First-principles data

Task: estimate the r²SCAN result for monoclinic Rb4TiO4 in C2/c, #15.
Answer: mean atomic volume 21.8 Å³ per atom

Task: estimate the r²SCAN result for orthorhombic ThRuIn in Pnma, #62.
Answer: mean atomic volume 22.5 Å³ per atom

Q: What does r2SCAN+rVV10 give for rhombohedral ZrGe2N4 in R-3m, #166?
A: The mean atomic volume is 12.0 Å³ per atom.

Q: What does HSE06+D3 give for rhombohedral Li2PtCl6 in R-3, #148?
A: The mean atomic volume is 20.2 Å³ per atom.